Q: What does r2SCAN+rVV10 give for the reaction C4H9S* + H2O → BuSH + OH* at a full inhibitor layer of butanethiol (bound by BuSH → C4H9S* + ½ H2; 6.1 per nm²) on bare Cu(111) (1.48 nm² cell)?
A: The QTAIM charge of the reacting S atom at the transition state is -0.30 e, the QTAIM charge of the reacting O atom at the transition state is -1.18 e and the QTAIM charge of the reacting H atom at the transition state is 0.33 e.